DFT results

We ran TASK on r²SCAN geometries on F-43m SiGe containing 2.2×10²⁰ cm⁻³ of B_Ge defects (0.926% of Ge sites) (ordered alloy, periodic array of neutral dopants, at the undoped r2SCAN lattice, no spin-orbit coupling) (remark: not checked against measurements) and found that its dopant scattering strength for holes 0.14 eV from the band edge at scattering vector 0.38 Å⁻¹, as rms matrix element times cell volume is 49 eV Å³.
We ran HSE06 on r²SCAN geometries on heavily beryllium-doped InP (F-43m, 1.2×10²¹ dopant atoms/cm³ on 6.25% of the indium sites) (periodic array of neutral dopants, at the undoped r2SCAN+rVV10 lattice, no spin-orbit coupling) (remark: not checked against measurements) and found that its dopant scattering strength for holes 0.25 eV from the band edge at scattering vector 0.76 Å⁻¹, as rms matrix element times cell volume is 6 eV Å³.
When Si (Fd-3m) doped with 1.56 at.% substitutional Ga (7.7×10²⁰ cm⁻³) (periodic array of neutral dopants, at the undoped r2SCAN lattice, no spin-orbit coupling) is calculated with HSE06 on r²SCAN geometries (remark: not checked against measurements), the dopant scattering strength for holes 0.29 eV from the band edge at scattering vector 0.58 Å⁻¹, as rms matrix element times cell volume is 79 eV Å³.
We ran HSE06 on r²SCAN geometries on SiGe (F-43m) with B on 3.12% of the Si sites (7.3×10²⁰ cm⁻³) (ordered alloy, periodic array of neutral dopants, at the undoped r2SCAN lattice, no spin-orbit coupling) (remark: not checked against measurements) and found that its dopant scattering strength for holes 0.34 eV from the band edge at scattering vector 0.57 Å⁻¹, as rms matrix element times cell volume is 30 eV Å³.
We ran TASK on r²SCAN geometries on Si3Ge in the P-4m2 structure with 6.25% substitution of Ge by In (7.5×10²⁰ cm⁻³) (ordered alloy, periodic array of neutral dopants, at the undoped r2SCAN lattice, no spin-orbit coupling) (remark: not checked against measurements) and found that its dopant scattering strength for holes 0.32 eV from the band edge at scattering vector 0.57 Å⁻¹, as rms matrix element times cell volume is 150 eV Å³.
We ran HSE06 on r²SCAN geometries on Ga-substituted 4H-SiC (P63mc, dopant concentration 7.6×10²⁰ cm⁻³, 1.56% of Si positions) (periodic array of neutral dopants, site beside 4 C (hexagonal), at the undoped r2SCAN lattice, site symmetry 3m, no spin-orbit coupling) (remark: not checked against measurements; another form is close in energy, and other methods may prefer it) and found that its dopant scattering strength for holes 0.14 eV from the band edge at scattering vector 0.59 Å⁻¹, as rms matrix element times cell volume is 120 eV Å³.
When heavily magnesium-doped InAs (F-43m, 1.1×10²¹ dopant atoms/cm³ on 6.25% of the indium sites) (periodic array of neutral dopants, at the undoped r2SCAN+rVV10 lattice, no spin-orbit coupling) is calculated with HSE06 on r²SCAN geometries (remark: not checked against measurements), the dopant scattering strength for holes 0.26 eV from the band edge at scattering vector 0.73 Å⁻¹, as rms matrix element times cell volume is 18 eV Å³.
We ran HSE06 on r²SCAN geometries on heavily gallium-doped SiGe (F-43m, 1.5×10²¹ dopant atoms/cm³ on 6.25% of the silicon sites) (ordered alloy, periodic array of neutral dopants, at the undoped r2SCAN lattice, no spin-orbit coupling) (remark: not checked against measurements) and found that its dopant scattering strength for holes 0.36 eV from the band edge at scattering vector 0.80 Å⁻¹, as rms matrix element times cell volume is 96 eV Å³.
We ran TASK on r²SCAN geometries on F-43m InAs containing 2.8×10²⁰ cm⁻³ of Zn_In defects (1.56% of In sites) (periodic array of neutral dopants, at the undoped r2SCAN+rVV10 lattice, no spin-orbit coupling) (remark: not checked against measurements) and found that its dopant scattering strength for holes 0.17 eV from the band edge at scattering vector 0.45 Å⁻¹, as rms matrix element times cell volume is 37 eV Å³.
We ran LAK on r²SCAN geometries on InAs (F-43m) with Zn on 3.12% of the In sites (5.6×10²⁰ cm⁻³) (periodic array of neutral dopants, at the undoped r2SCAN+rVV10 lattice, no spin-orbit coupling) (remark: not checked against measurements) and found that its dopant scattering strength for holes 0.24 eV from the band edge at scattering vector 0.52 Å⁻¹, as rms matrix element times cell volume is 30 eV Å³.
We ran HSE06 on r²SCAN geometries on Si3Ge (space group P-4m2) with 4.17% of the Si atoms replaced by B (1.5×10²¹ cm⁻³) (ordered alloy, periodic array of neutral dopants, site beside 4 Si, at the undoped r2SCAN lattice, site symmetry -42m, no spin-orbit coupling) (remark: not checked against measurements; another form is close in energy, and other methods may prefer it) and found that its dopant scattering strength for holes 0.34 eV from the band edge at scattering vector 0.81 Å⁻¹, as rms matrix element times cell volume is 5 eV Å³.
When WS2 (2H polytype, P63/mmc) containing 3.7×10²⁰ Ta atoms per cm³ on 2% of its W lattice sites (bulk layered crystal, periodic array of neutral dopants, at the undoped r2SCAN+rVV10 lattice, no spin-orbit coupling) is calculated with TASK on r²SCAN+rVV10 geometries (remark: not checked against measurements), the dopant scattering strength for holes 0.34 eV from the band edge at scattering vector 0.46 Å⁻¹, as rms matrix element times cell volume is 130 eV Å³.